Calculated properties

[DFT-LDA] W2NCl8 (space group P-1), C on the N site (C_N), on 1 of 4 sublattice sites (remark: doubtful: it includes the strain energy of another functional's geometry): substitution energy = 3.13 eV
[r2SCAN+SOC] Hf3NbAl2C2 (space group P3m1), Pb on the Al site (Pb_Al) (next to 6 Al, 3 Hf and 3 Nb), on 1 of 8 sublattice sites: substitution energy = 0.35 eV
[r2SCAN+SOC] CaIrPtSi2 (space group Cmme), Ru on the Ir site (Ru_Ir), on 1 of 6 sublattice sites (remark: doubtful: it includes the strain energy of another functional's geometry): substitution energy = 0.47 eV
[PET-OMat-S (machine-learned potential)] MgPt7Sb2P2 (space group C2/m), Ge substituting for Sb, 1 in 8: substitution energy = 0.42 eV
[GGA-PBEsol] tetragonal copper cadmium germanium selenide, Rh on the Cd site (Rh_Cd), on 1 of 5 sublattice sites: substitution energy = 1.59 eV
[GGA-PBEsol] Sr3MgP (space group Pm-3m), Se on the P site (Se_P), on 1 of 8 sublattice sites (remark: doubtful): substitution energy = -1.16 eV
[r2SCAN+D4] chalcopyrite copper indium sulfide, Se on the Cu site (Se_Cu), on 1 of 8 sublattice sites: substitution energy = 2.44 eV
[PET-OMat-S (machine-learned potential)] UReB3 (space group P63/mmc), Sr on the U site (Sr_U), on 1 of 6 sublattice sites: substitution energy = 3.53 eV
[HSE] ordered K0.5Na0.5CuTe (space group P-3m1), Bi on the Te site (Bi_Te), on 1 of 8 sublattice sites (remark: doubtful: it includes the strain energy of another functional's geometry): substitution energy = 2.13 eV
[optB88-vdW] Ag2Te2O7 (space group Imma), Nb on the Te site (Nb_Te) (site 2 of 2), on 1 of 8 sublattice sites (remark: doubtful: it includes the strain energy of another functional's geometry): substitution energy = -7.63 eV
[r2SCAN+rVV10] MnTe2 (manganese ditelluride) (space group P-3m1), Fe on the Mn site (Fe_Mn), on 1 of 9 sublattice sites (remark: doubtful: it includes the strain energy of another functional's geometry): substitution energy = 1.43 eV
[HSE] Ge2STe (space group Pmc21), Al substituting for Ge (next to 1 S), 1 in 16 (remark: doubtful: it includes the strain energy of another functional's geometry): substitution energy = -0.26 eV
[PET-OMat-S (machine-learned potential)] kesterite Cu2ZnGeS4 (space group I-4), Si substituting for Ge, 1 in 4: substitution energy = -0.76 eV
[r²SCAN] CdHgTe2 (space group P3m1), Bi substituting for Te (site 4 of 6), 1 in 24: substitution energy = 1.24 eV
[HSE] TaNi5 (space group Cmmm), Sc substituting for Ta, 1 in 6 (remark: doubtful: it includes the strain energy of another functional's geometry): substitution energy = -0.20 eV
[PET-OMat-S (machine-learned potential)] InAl5P4Sb2 (space group P3m1), Sn on the Al site (Sn_Al) (site 1 of 5), on 1 of 15 sublattice sites: substitution energy = 1.55 eV
[r2SCAN+rVV10] NiTa2O6 (space group P42/mnm), Mg substituting for Ni, 1 in 4: substitution energy = -3.97 eV
[DFT-LDA] hexagonal pentatitanium trisilicide, Sb on the Si site (Sb_Si), on 1 of 18 sublattice sites (remark: doubtful: it includes the strain energy of another functional's geometry): substitution energy = 1.02 eV
[r2SCAN+SOC] GaBP2 (space group Pmc21), Hg substituting for Ga, 1 in 8: substitution energy = 1.82 eV
[r²SCAN] Ba2InSbSe5 (space group P21), Br on the Se site (Br_Se) (next to 1 In and 2 Sb), on 1 of 20 sublattice sites (remark: doubtful: the cells may differ in a second way, such as a distortion that only some of them made, so their differences needn't come from the stated change): substitution energy = -0.10 eV
[DFT-LDA] GeSb4STe6 (space group P-3m1), Hf on the Sb site (Hf_Sb) (next to 6 Te), on 1 of 12 sublattice sites (remark: doubtful: it includes the strain energy of another functional's geometry): substitution energy = -0.87 eV
[GGA-PBEsol] K2LiSb (space group Cmcm), Co substituting for Li, 1 in 8: substitution energy = 2.16 eV
[HSE] Sc4Ru2NiGa (space group R-3m), Ti substituting for Sc (next to 3 Ga, 1 Ni, 4 Ru and 6 Sc), 1 in 16 (remark: doubtful: it includes the strain energy of another functional's geometry): substitution energy = 0.10 eV
[r2SCAN+rVV10] NbMo3Se6Te2 (space group P3m1), I on the Te site (I_Te) (site 1 of 2), on 1 of 8 sublattice sites: substitution energy = 0.80 eV